tmeda adsorbed on Si-terminated CoSi2(111), tmeda: tetramethylethylenediamine by rev-vdW-DF2 => shortest N-Si distance (adsorbate N, surface Si) 2.14 angstrom, max. C-N bond length (adsorbate) 1.50 angstrom, d_C–C of the adsorbed species 1.52 angstrom